PET-OMAD-S (machine-learned potential) predicts that Cd₂ZnSeTe₂ in P3m1, #156 (-0.8% biaxial strain in the (10-10) plane) has a ΔE vs. the undeformed cell of 0.858 meV per atom and a mean in-plane stress (negative in compression) of -0.570 GPa.